Simulation summary

According to MACE-MPA-0 (machine-learned potential), a (0 0 1)-oriented Th2S3-type dititanium trioxide surface (4.1 Å thick film) has a surface energy per unit area of 1.40 J m⁻².

At the r²SCAN level, the (11-20) surface of AlB2-type YB2 (space group P6/mmm) (9.8 Å film) shows a surface energy per unit area of 2.13 J m⁻².

According to PET-OMat-S (machine-learned potential), a (1 0 1)-oriented bismuth oxyselenide surface (space group I4/mmm, tetragonal) (3.7 Å thick film) has a surface energy per unit area of 0.29 J m⁻².

According to GGA-PBEsol, the (0001) surface of KMo3Te3 (space group P63/m) (11.4 Å film) has a surface energy per unit area of 0.84 J m⁻².

At the DFT-LDA level, a (1 1 0)-oriented Heusler GaLiPd$_2$ surface (space group Fm$\bar{3}$m, cubic) (4.2 Å thick film) (remark: doubtful: it includes the strain energy of another functional's geometry) shows a surface energy per unit area of 1.47 J m⁻².

At the r²SCAN level, the (11-20) surface of Ge3C (space group P-6m2) (3.6 Å film) (remark: doubtful: it includes the strain energy of another functional's geometry) shows a surface energy per unit area of 0.31 J m⁻².

At the MACE-MPA-0 (machine-learned potential) level, a (11$\bar{2}$0)-oriented ordered In$_{0.2}$Ga$_{0.2}$Al$_{0.6}$As surface (space group R3m, rhombohedral) (8.2 Å thick film) shows a surface energy per unit area of 0.55 J m⁻².

At the MACE-MPA-0 (machine-learned potential) level, a (11$\bar{2}$0)-oriented N$_2$RuZr surface (space group R$\bar{3}$m, rhombohedral) (4.9 Å thick film) shows a surface energy per unit area of 1.61 J m⁻².

According to BLYP, a (1 1 0)-oriented BiLiMg surface (space group F$\bar{4}$3m, cubic) (4.6 Å thick film) (remark: doubtful: it includes the strain energy of another functional's geometry) has a surface energy per unit area of 0.02 J m⁻².

At the GGA-PBEsol level, a (1 0 1)-oriented Pb$_2$Pd surface (space group I4/mcm, tetragonal) (6.8 Å thick film) (remark: doubtful: it includes the strain energy of another functional's geometry) shows a surface energy per unit area of 0.68 J m⁻².

At the GGA-PBE level, a (11$\bar{2}$0)-oriented AgAu$_2$Pd surface (space group P$\bar{6}$m2, hexagonal) (7.2 Å thick film) shows a surface energy per unit area of 1.07 J m⁻².

According to PET-OMat-S (machine-learned potential), a (1 0 0)-oriented InN$_5$Sc$_2$Y$_2$ surface (space group C2/m, monoclinic) (14.4 Å thick film) has a surface energy per unit area of 2.43 J m⁻².

According to DFT-LDA, a (1 0 0)-oriented BrClTi surface (space group P4/nmm, tetragonal) (6.6 Å thick film) has a surface energy per unit area of 0.40 J m⁻².

According to GGA-PBEsol, a (0 1 0)-oriented ordered Ga$_{0.5}$Al$_{0.5}$P surface (space group Pmc2$_1$, orthorhombic) (6.7 Å thick film) has a surface energy per unit area of 0.88 J m⁻².

At the DFT-LDA level, a (1 1 0)-oriented NbRu$_2$Ti surface (space group P4/mmm, tetragonal) (8.7 Å thick film) (remark: doubtful: it includes the strain energy of another functional's geometry) shows a surface energy per unit area of 2.74 J m⁻².

According to GGA-PBEsol, a (0 1 0)-oriented C$_4$Hf$_2$WZr surface (space group C2/m, monoclinic) (8.0 Å thick film) has a surface energy per unit area of 3.31 J m⁻².